Computed values

We ran r²SCAN on a Ga atom (bonded to 5 O; 3.18 Å from the defect) at interstitial H (charge -1; as H on metal; nearest metals Ga at 1.6 Å, Zn at 2.9 Å, Ga at 3.2 Å, In at 3.2 Å and Ga at 3.3 Å) in glassy InGaZnO4 (remark: not checked against measurements; a learned potential made the glass; usually not the lowest form at this charge; without the cell's charged background, about 0.2 eV higher per unit of positive charge; with the core hole its sign may differ) and found that its initial-state Ga 1s core-level shift (CLS) from the mean Ga binding energy in the defect-free film is -0.32 eV and its Ga 1s binding energy shift without final-state effects, relative to the same atom in the absence of the defect is -0.07 eV.